Simulation summary

Ni$_{8}$InSn$_{2}$ (space group Immm) by r2SCAN → enthalpy of formation -0.05 eV per atom
BaSrMgIn (space group F-43m) by r2SCAN → enthalpy of formation -0.31 eV per atom
Hf6NiAs2 (space group P-62m) by r2SCAN → enthalpy of formation -0.74 eV per atom
CrFeB (space group Pnma) by r2SCAN → enthalpy of formation -0.16 eV per atom
HfSe (space group I4$_{1}$md) by r2SCAN → enthalpy of formation -1.30 eV per atom
MnF$_{3}$ (space group P2$_{1}$/c) by r2SCAN+U → enthalpy of formation -2.72 eV per atom; vs lab value: MnF3 (C2/c): formation enthalpy -261 kcal/mol (298.15 K)
Ba$_{2}$Sn$_{6}$Bi (space group P-3m1) by r2SCAN → enthalpy of formation -0.40 eV per atom
Na$_{3}$NpPu$_{2}$Se$_{6}$ (space group C2/m) by r2SCAN+rVV10 → enthalpy of formation -1.76 eV per atom